orthorhombic MgSiAsP (I212121, #24) was studied in HSE06, where its calculated direct gap Eg,dir equals 1.890 eV.